Relaxed structures from a DFT study of the reaction Ga(CH3)2* → GaCH3* + CH3* (decomposition of an adsorbed fragment; the group's CH3 moves to a surface Si atom that is three or more bonds from its site, and its Ga atom bonds to a surface Si atom that is two bonds from its site) at the two atoms of one dimer (Si-Ga(CH3)2 and Si-CH3) on otherwise clean Si(001)-2×1

They can include metastable forms and reference structures, such as a clean host or a free molecule. Learned potentials proposed many of the starting structures, and made any amorphous part.

A slab (C3GaH43Si112), relaxed in r2SCAN+rVV10 with the first 64 atoms held:
159
Lattice="15.3748 0 0 0 15.3748 0 0 0 27.5" pbc="T T F"
H 1.922 0.789 6
H 5.766 0.789 6
H 9.609 0.789 6
H 13.453 0.789 6
H 1.922 3.055 6
H 5.766 3.055 6
H 9.609 3.055 6
H 13.453 3.055 6
H 1.922 4.633 6
H 5.766 4.633 6
H 9.609 4.633 6
H 13.453 4.633 6
H 1.922 6.899 6
H 5.766 6.899 6
H 9.609 6.899 6
H 13.453 6.899 6
H 1.922 8.476 6
H 5.766 8.476 6
H 9.609 8.476 6
H 13.453 8.476 6
H 1.922 10.742 6
H 5.766 10.742 6
H 9.609 10.742 6
H 13.453 10.742 6
H 1.922 12.32 6
H 5.766 12.32 6
H 9.609 12.32 6
H 13.453 12.32 6
H 1.922 14.586 6
H 5.766 14.586 6
H 9.609 14.586 6
H 13.453 14.586 6
Si 1.922 1.922 6.968
Si 5.766 1.922 6.968
Si 9.609 1.922 6.968
Si 13.453 1.922 6.968
Si 1.922 5.766 6.968
Si 5.766 5.766 6.968
Si 9.609 5.766 6.968
Si 13.453 5.766 6.968
Si 1.922 9.609 6.968
Si 5.766 9.609 6.968
Si 9.609 9.609 6.968
Si 13.453 9.609 6.968
Si 1.922 13.453 6.968
Si 5.766 13.453 6.968
Si 9.609 13.453 6.968
Si 13.453 13.453 6.968
Si 0 1.922 8.327
Si 3.844 1.922 8.327
Si 7.687 1.922 8.327
Si 11.531 1.922 8.327
Si 0 5.766 8.327
Si 3.844 5.766 8.327
Si 7.687 5.766 8.327
Si 11.531 5.766 8.327
Si 0 9.609 8.327
Si 3.844 9.609 8.327
Si 7.687 9.609 8.327
Si 11.531 9.609 8.327
Si 0 13.453 8.327
Si 3.844 13.453 8.327
Si 7.687 13.453 8.327
Si 11.531 13.453 8.327
Si 7.651 -0.001 9.7
Si 15.321 -0.001 9.679
Si 3.889 3.847 9.689
Si 7.647 3.847 9.687
Si 11.546 3.847 9.705
Si 15.338 3.841 9.692
Si 3.884 7.681 9.677
Si 7.645 7.684 9.683
Si 11.578 7.679 9.662
Si 15.339 7.686 9.665
Si 3.883 11.535 9.674
Si 7.652 11.532 9.672
Si 11.585 11.543 9.675
Si 15.352 11.535 9.69
Si 3.876 15.373 9.699
Si 11.554 15.369 9.693
Si 1.896 -0.001 10.945
Si 1.915 7.686 10.922
Si 9.626 7.668 10.911
Si 9.618 11.557 10.914
Si 1.93 3.844 10.953
Si 9.581 3.87 10.989
Si 1.941 11.524 10.958
Si 9.604 15.36 10.985
Si 13.445 3.832 11.145
Si 5.775 3.856 11.15
Si 5.759 7.669 11.141
Si 13.459 7.684 11.104
Si 5.765 11.536 11.112
Si 13.467 11.551 11.137
Si 13.442 15.371 11.139
Si 5.767 15.372 11.166
Si 9.689 9.61 12.152
Si 1.915 1.918 12.279
Si 9.598 1.927 12.294
Si 1.942 5.777 12.251
Si 9.546 5.808 12.319
Si 1.974 9.59 12.26
Si 9.605 13.426 12.314
Si 1.917 13.454 12.28
Si 13.438 5.773 12.52
Si 5.748 9.616 12.494
Si 13.471 9.605 12.497
Si 5.767 1.933 12.56
Si 13.445 1.91 12.561
Si 5.771 5.764 12.588
Si 5.767 13.43 12.56
Si 13.439 13.463 12.569
Si 7.856 9.614 13.548
Si 0.118 9.567 13.742
Si 11.44 9.603 13.708
Si 0.099 1.795 13.819
Si 11.418 1.815 13.824
Si 3.737 2.023 13.808
Si 7.785 2.032 13.831
Si 3.711 5.715 13.781
Si 0.098 5.808 13.75
Si 11.414 5.838 13.779
Si 3.745 9.641 13.801
Si 3.74 13.343 13.81
Si 11.399 13.501 13.819
Si 0.1 13.571 13.82
Si 7.783 5.776 13.901
Si 7.774 13.346 13.863
Si 1.015 3.81 14.533
Si 1.03 11.561 14.532
Si 2.86 15.37 14.548
Si 8.683 0.006 14.576
Si 10.511 3.834 14.554
Si 10.852 11.503 14.949
Si 0.796 7.688 14.99
Si 3.203 7.669 15.002
Si 8.379 7.833 15.01
Si 10.787 7.757 15.012
Si 8.457 11.371 15.021
Si 3.225 3.866 15.215
Si 8.304 3.872 15.246
Si 3.244 11.501 15.222
Si 10.901 15.354 15.234
Si 0.636 15.37 15.282
H 11.401 11.446 16.338
H 0.219 7.693 16.369
Ga 7.607 9.621 16.533
H 12.62 7.708 16.691
C 11.53 7.771 16.745
H 4.934 7.51 16.766
C 3.844 7.587 16.77
H 3.448 6.702 17.272
H 11.164 6.925 17.331
H 3.561 8.473 17.341
H 11.267 8.694 17.266
H 5.343 10.27 17.459
C 6.246 9.861 17.92
H 6.001 8.94 18.445
H 6.625 10.601 18.628

A slab (C3GaH41Si112), relaxed in r2SCAN+rVV10 with the first 64 atoms held:
157
Lattice="15.3748 0 0 0 15.3748 0 0 0 27.5" pbc="T T F"
H 1.922 0.789 6
H 5.766 0.789 6
H 9.609 0.789 6
H 13.453 0.789 6
H 1.922 3.055 6
H 5.766 3.055 6
H 9.609 3.055 6
H 13.453 3.055 6
H 1.922 4.633 6
H 5.766 4.633 6
H 9.609 4.633 6
H 13.453 4.633 6
H 1.922 6.899 6
H 5.766 6.899 6
H 9.609 6.899 6
H 13.453 6.899 6
H 1.922 8.476 6
H 5.766 8.476 6
H 9.609 8.476 6
H 13.453 8.476 6
H 1.922 10.742 6
H 5.766 10.742 6
H 9.609 10.742 6
H 13.453 10.742 6
H 1.922 12.32 6
H 5.766 12.32 6
H 9.609 12.32 6
H 13.453 12.32 6
H 1.922 14.586 6
H 5.766 14.586 6
H 9.609 14.586 6
H 13.453 14.586 6
Si 1.922 1.922 6.968
Si 5.766 1.922 6.968
Si 9.609 1.922 6.968
Si 13.453 1.922 6.968
Si 1.922 5.766 6.968
Si 5.766 5.766 6.968
Si 9.609 5.766 6.968
Si 13.453 5.766 6.968
Si 1.922 9.609 6.968
Si 5.766 9.609 6.968
Si 9.609 9.609 6.968
Si 13.453 9.609 6.968
Si 1.922 13.453 6.968
Si 5.766 13.453 6.968
Si 9.609 13.453 6.968
Si 13.453 13.453 6.968
Si 0 1.922 8.327
Si 3.844 1.922 8.327
Si 7.687 1.922 8.327
Si 11.531 1.922 8.327
Si 0 5.766 8.327
Si 3.844 5.766 8.327
Si 7.687 5.766 8.327
Si 11.531 5.766 8.327
Si 0 9.609 8.327
Si 3.844 9.609 8.327
Si 7.687 9.609 8.327
Si 11.531 9.609 8.327
Si 0 13.453 8.327
Si 3.844 13.453 8.327
Si 7.687 13.453 8.327
Si 11.531 13.453 8.327
Si 7.652 -0.001 9.7
Si 15.323 0 9.678
Si 3.89 3.848 9.688
Si 7.648 3.847 9.686
Si 11.545 3.847 9.703
Si 15.339 3.841 9.692
Si 3.878 7.681 9.681
Si 7.64 7.684 9.68
Si 11.574 7.679 9.661
Si 15.339 7.686 9.667
Si 3.885 11.535 9.673
Si 7.657 11.533 9.675
Si 11.583 11.544 9.675
Si 15.354 11.535 9.69
Si 3.879 15.373 9.697
Si 11.552 15.368 9.694
Si 1.91 7.686 10.934
Si 9.62 7.665 10.909
Si 9.623 11.556 10.924
Si 1.9 15.373 10.94
Si 1.932 3.844 10.952
Si 9.58 3.87 10.989
Si 1.944 11.524 10.958
Si 9.604 15.359 10.989
Si 13.444 3.831 11.142
Si 5.777 3.855 11.147
Si 5.754 7.667 11.139
Si 13.457 7.684 11.102
Si 5.768 11.538 11.111
Si 13.466 11.553 11.135
Si 13.443 15.373 11.137
Si 5.769 15.373 11.165
Si 9.687 9.605 12.154
Si 1.919 1.915 12.274
Si 9.596 1.927 12.292
Si 1.946 5.774 12.262
Si 9.543 5.808 12.318
Si 1.978 9.592 12.273
Si 9.608 13.424 12.328
Si 1.923 13.455 12.274
Si 13.429 5.772 12.515
Si 5.748 9.615 12.488
Si 13.465 9.606 12.49
Si 5.769 1.934 12.558
Si 13.446 1.911 12.559
Si 5.774 5.762 12.586
Si 5.769 13.433 12.56
Si 13.446 13.466 12.566
Si 7.851 9.608 13.546
Si 0.102 9.574 13.747
Si 11.444 9.595 13.708
Si 0.103 1.796 13.811
Si 11.419 1.821 13.819
Si 3.739 2.026 13.805
Si 7.786 2.034 13.831
Si 3.72 5.711 13.784
Si 0.081 5.802 13.755
Si 11.409 5.839 13.779
Si 3.755 9.645 13.806
Si 3.742 13.345 13.806
Si 11.416 13.517 13.825
Si 0.107 13.574 13.813
Si 7.784 5.775 13.902
Si 7.771 13.348 13.869
Si 1.015 3.812 14.529
Si 10.507 3.836 14.55
Si 1.03 11.56 14.531
Si 2.865 15.373 14.548
Si 8.681 0.008 14.573
Si 0.823 7.689 14.925
Si 10.834 11.509 14.889
Si 3.224 7.67 15.002
Si 8.379 7.83 15.01
Si 10.786 7.754 15.018
Si 8.458 11.369 15.017
Si 3.228 3.864 15.219
Si 8.302 3.872 15.25
Si 3.246 11.505 15.224
Si 10.9 15.366 15.233
Si 0.64 15.373 15.276
Ga 7.614 9.618 16.533
H 12.612 7.693 16.707
H 4.933 7.491 16.784
C 3.844 7.58 16.775
C 11.523 7.765 16.753
H 3.43 6.699 17.269
H 11.145 6.925 17.339
H 3.562 8.468 17.343
H 11.263 8.693 17.267
H 5.342 10.255 17.452
C 6.248 9.857 17.916
H 6.012 8.936 18.445
H 6.619 10.604 18.621
